In2GaF8 [No. 12]
functional: DFT-r2SCAN
reflectance (450 nm): 2 %
reflectance (550 nm): 6 %
reflectance (633 nm): 32 %
reflectance (650 nm): 39 %